- Cs3WH8 (I-42m): DFT (r2SCAN) W–H nearest-neighbor distance 1.76 Å, Cs–H nearest-neighbor distance 2.95 Å
- Ti2FeCo (P4/mmm): DFT (r2SCAN) Ti–Co nearest-neighbor distance 2.58 Å, Ti–Fe nearest-neighbor distance 2.58 Å
- Zr$_3$Rh$_4$Si$_4$ (Immm, #71): DFT (r2SCAN) Rh–Si nearest-neighbor distance 2.37 Å, Zr–Si nearest-neighbor distance 2.83 Å
- AuBe$_{12}$ (I4/mmm, #139): DFT (r2SCAN) smallest beryllium–beryllium separation d$_{min}$ 2.12 Å, Au–Be nearest-neighbor distance 2.58 Å
- ScHf$_2$Zn$_9$ (R-3m, #166): DFT (r2SCAN) smallest zinc–zinc separation d$_{min}$ 2.53 Å, Hf–Zn nearest-neighbor distance 2.97 Å, Sc–Zn nearest-neighbor distance 2.98 Å
- Zr3PdPt2ZnIn2 (Amm2): DFT (r2SCAN) Pd–Zn nearest-neighbor distance 2.57 Å, Pd–In nearest-neighbor distance 2.69 Å, Pt–Zn nearest-neighbor distance 2.70 Å, Zr–Pt nearest-neighbor distance 2.78 Å
- Sr2Y4Cu2Fe2O13 (C2/c): r2SCAN+U Fe–O nearest-neighbor distance 1.85 Å, Cu–O nearest-neighbor distance 1.96 Å, Y–O nearest-neighbor distance 2.24 Å, Sr–O nearest-neighbor distance 2.65 Å
- Y$_6$CrTe$_2$ (P-62m, #189): r2SCAN+rVV10 Y–Cr nearest-neighbor distance 2.92 Å, Y–Te nearest-neighbor distance 3.19 Å
- C8H12FN7O3 (P-1): r2SCAN+rVV10 H–O nearest-neighbor distance 0.98 Å, H–N nearest-neighbor distance 1.01 Å, C–H nearest-neighbor distance 1.08 Å, C–O nearest-neighbor distance 1.25 Å, C–N nearest-neighbor distance 1.32 Å, C–F nearest-neighbor distance 1.35 Å
- Rb$_2$Al$_2$P$_2$O (C2/m, #12): DFT (r2SCAN) Al–O nearest-neighbor distance 1.76 Å, Al–P nearest-neighbor distance 2.41 Å, Rb–O nearest-neighbor distance 3.17 Å
- Ni$_9$Si$_2$Sb (P4/mmm, #123): DFT (r2SCAN) smallest nickel–nickel separation d$_{min}$ 2.44 Å, Ni–Si nearest-neighbor distance 2.44 Å, Ni–Sb nearest-neighbor distance 2.51 Å
- Sr2(CN2)Br2 (C2/m): DFT (r2SCAN) C–N nearest-neighbor distance 1.23 Å, Sr–N nearest-neighbor distance 2.64 Å, Sr–Br nearest-neighbor distance 3.13 Å
- C$_{14}$H$_{14}$INO (P2$_1$, #4): r2SCAN+rVV10 H–N nearest-neighbor distance 1.02 Å, C–H nearest-neighbor distance 1.08 Å, C–O nearest-neighbor distance 1.22 Å, C–N nearest-neighbor distance 1.37 Å, smallest carbon–carbon separation d$_{min}$ 1.38 Å, C–I nearest-neighbor distance 2.11 Å
- Ba$_2$PrOsO$_6$ (Fm-3m, #225): DFT (r2SCAN) Os–O nearest-neighbor distance 1.96 Å, Pr–O nearest-neighbor distance 2.33 Å, Ba–O nearest-neighbor distance 3.04 Å
- Ba$_2$RhIr$_3$Sn$_4$ (P-4m2, #115): DFT (r2SCAN) Ir–Sn nearest-neighbor distance 2.67 Å, Rh–Sn nearest-neighbor distance 2.67 Å, Ba–Sn nearest-neighbor distance 3.54 Å
- BaIrAuBi$_2$ (P2$_1$/m, #11): r2SCAN+rVV10 Ir–Bi nearest-neighbor distance 2.68 Å, Au–Bi nearest-neighbor distance 2.92 Å, Ba–Au nearest-neighbor distance 3.42 Å
- C9H9CuIN3 (P-1): r2SCAN+rVV10 C–H nearest-neighbor distance 1.08 Å, C–N nearest-neighbor distance 1.33 Å, smallest nitrogen–nitrogen separation d$_{min}$ 1.36 Å, Cu–N nearest-neighbor distance 2.03 Å, Cu–I nearest-neighbor distance 2.58 Å
- K$_3$Ca$_3$IO$_8$ (R-3m, #166): DFT (r2SCAN) I–O nearest-neighbor distance 1.90 Å, Ca–O nearest-neighbor distance 2.28 Å, K–O nearest-neighbor distance 2.72 Å
- Ca$_6$Pd$_2$Al (Immm, #71): DFT (r2SCAN) Pd–Al nearest-neighbor distance 2.69 Å, Ca–Pd nearest-neighbor distance 2.87 Å, smallest palladium–palladium separation d$_{min}$ 2.91 Å, Ca–Al nearest-neighbor distance 3.31 Å
- Au4AlGe (C2/c): DFT (r2SCAN) Au–Ge nearest-neighbor distance 2.60 Å, Au–Al nearest-neighbor distance 2.64 Å
- NdYCl$_3$ (C2/m, #12): r2SCAN+rVV10 Y–Cl nearest-neighbor distance 2.74 Å, Nd–Cl nearest-neighbor distance 2.78 Å
- MgTi$_2$C (R-3m, #166): DFT (r2SCAN) Ti–C nearest-neighbor distance 2.11 Å, smallest magnesium–magnesium separation d$_{min}$ 3.09 Å
- TlBeCl$_3$ (C2/m, #12): r2SCAN+rVV10 Be–Cl nearest-neighbor distance 1.98 Å, Tl–Cl nearest-neighbor distance 3.21 Å
- MgZn$_4$Co$_6$O$_{16}$ (Cm, #8): r2SCAN+U Co–O nearest-neighbor distance 1.83 Å, Mg–O nearest-neighbor distance 1.84 Å, Zn–O nearest-neighbor distance 1.87 Å
- RbNaAsS$_3$ (C2/m, #12): r2SCAN+rVV10 As–S nearest-neighbor distance 2.15 Å, Na–S nearest-neighbor distance 2.87 Å, Rb–S nearest-neighbor distance 3.24 Å
- MgHf$_3$P$_4$ (P2/c, #13): DFT (r2SCAN) Mg–P nearest-neighbor distance 2.60 Å, Hf–P nearest-neighbor distance 2.61 Å
- BaRh$_3$B$_2$ (P6/mmm, #191): DFT (r2SCAN) Rh–B nearest-neighbor distance 2.22 Å, smallest barium–barium separation d$_{min}$ 2.96 Å
- Rb$_2$BeSiSe$_4$ (Fddd, #70): r2SCAN+rVV10 Be–Se nearest-neighbor distance 2.26 Å, Si–Se nearest-neighbor distance 2.27 Å, Rb–Se nearest-neighbor distance 3.58 Å
- Tl$_2$CdIn$_3$F$_{12}$ (R-3m, #166): DFT (r2SCAN) In–F nearest-neighbor distance 2.09 Å, Cd–F nearest-neighbor distance 2.26 Å, Tl–F nearest-neighbor distance 2.87 Å
- Sr$_3$Mg$_2$Au$_4$ (C2/m, #12): DFT (r2SCAN) Mg–Au nearest-neighbor distance 2.74 Å, Sr–Au nearest-neighbor distance 3.16 Å
- BaMg2Ge2 (I4/mmm): DFT (r2SCAN) smallest germanium–germanium separation d$_{min}$ 2.64 Å, Mg–Ge nearest-neighbor distance 2.78 Å, Ba–Ge nearest-neighbor distance 3.55 Å
- Y$_4$GeSe$_3$ (Cmmm, #65): DFT (r2SCAN) Y–Ge nearest-neighbor distance 2.82 Å, Y–Se nearest-neighbor distance 2.90 Å